Calculated properties

formula; symmetry; system; theory; remark; substitution energy E_sub [eV]
tellurantimony (Sb2Te3); -; Cd_Sb center, on 1 of 14 sublattice sites; r2SCAN; doubtful: it includes the strain energy of another functional's geometry; -0.4
AlIn2ScO6; R3; Sn_Sc center, on 1 of 4 sublattice sites; SevenNet-l3i5 (machine-learned potential); -; 5.4
Y3In2N5; R-3m; Pb substituting for In, 1 in 6; SevenNet-l3i5 (machine-learned potential); -; 1.8
WNbS2Se2; P3m1; N substituting for Se (next to 3 Nb), 1 in 8; r2SCAN; doubtful: it includes the strain energy of another functional's geometry; 0.9
Al2In4PSb5; P3m1; Se_Sb center (site 1 of 5), on 1 of 15 sublattice sites; MACE-MPA-0+D3(BJ) (machine-learned potential); -; -0.8
MoTiTe4; P-6m2; Sb_Mo center, on 1 of 4 sublattice sites; LDA; doubtful: it includes the strain energy of another functional's geometry; 2.7
AlIn2N3; P3m1; C_N center (site 6 of 6), on 1 of 18 sublattice sites; r2SCAN; doubtful; 3.7
GaS; R-3m; In_Ga center, on 1 of 14 sublattice sites; LDA; doubtful: it includes the strain energy of another functional's geometry; 0.4
Hg3Cd3Se2Te4; P1; Au_Hg center (site 1 of 3), on 1 of 6 sublattice sites; PBEsol; -; 0.6
Ti2ZrPb3O9; P4mm; Ga_Pb center (site 2 of 3), on 1 of 6 sublattice sites; PBEsol; -; 1.1
ordered MoSe0.25Te1.75; P3m1; Sb_Te center (site 3 of 7), on 1 of 21 sublattice sites; rev-vdW-DF2; -; 1.0
NbYSe4; P2/m; Mo_Nb center, on 1 of 4 sublattice sites; rev-vdW-DF2; -; 1.7
Al4CuRu; I422; Ni_Cu center, on 1 of 4 sublattice sites; LDA; doubtful: it includes the strain energy of another functional's geometry; -0.8
HfSTe; P3m1; Bi_Te center, on 1 of 9 sublattice sites; optB88-vdW; doubtful: it includes the strain energy of another functional's geometry; 1.6
cubic InN; -; Ge_In center, on 1 of 16 sublattice sites; PBEsol; doubtful; -0.6
ordered Mg0.5Zn0.5O; P-6m2; N_O center (next to 3 Mg and 2 Zn), on 1 of 16 sublattice sites; PBE; -; 5.2
B32 ZnLi; -; Cd_Zn center, on 1 of 16 sublattice sites; PBE; -; 0.0
ordered Sn0.5Si0.5O2; Cmmm; B_Si center, on 1 of 4 sublattice sites; PBEsol; -; 4.4
ZnCdMgO3; Cm; Al_Zn center, on 1 of 6 sublattice sites; PBEsol; doubtful; -3.6
Ru4GeSi3; R3; Al substituting for Ge, 1 in 4; r2SCAN; -; -0.9
ordered WS1.25Se0.75; P3m1; vanadium incorporated on the W sublattice (site 4 of 4), on 1 of 12 sublattice sites; MACE-MPA-0 (machine-learned potential); doubtful: it includes the strain energy of another functional's geometry; -0.1
PtCrSe4; P-3m1; Sb_Se center (next to 3 Cr), on 1 of 16 sublattice sites; LDA; doubtful: it includes the strain energy of another functional's geometry; 0.8
ZnBa2Sb2; C2/c; Au_Zn center, on 1 of 6 sublattice sites; PBEsol; -; 0.2
wurtzite ZnS; P63mc; Br substituting for S, 1 in 18; PBEsol+D3(BJ); doubtful: it includes the strain energy of another functional's geometry; 2.4